Simulation summary

When interstitial F at the Σ5 (310)[001] symmetric tilt grain boundary in L12 Al3Sc (one solute atom per 1.06 nm²) is calculated with DFT-PBEsol (remark: not checked against measurements), the energy of the solute at its most stable segregation site minus that at an interstitial site in bulk Al3Sc is -1.29 eV.